Calculated properties

## ordered HgSe0.5Te0.5 (P3m1, No. 156)
Stillinger-Weber (force field) results
remark: without LO-TO splitting
highest phonon wavenumber at q = 0 (without LO–TO splitting): 206 1/cm

## CdPbS2 (R-3m, No. 166), on the lattice of PbCdSe2
PET-MAD-S 1.6 (machine-learned potential) results
remark: without LO-TO splitting
highest phonon wavenumber at q = 0 (without LO–TO splitting): 220 1/cm